First-principles data

B2 PdAl, substitutional Mn impurity at the Pd site (MnPd), substitution level 1/16 / AM05 / density of states within about 0.4 eV of the Fermi level: 0.368 states/eV per atom
Sc4O (Pm-3m) / TM / density of states within about 0.4 eV of the Fermi level: 1.428 states/eV per atom
Pt2Si3 (P63/mmc) / HSE03+SOC / density of states within about 0.4 eV of the Fermi level: 0.232 states/eV per atom
TaWS2Se2 (P3m1), neutral Ta vacancy, 24-atom cell / vdW-DF-C09 / density of states within about 0.4 eV of the Fermi level: 0.263 states/eV per atom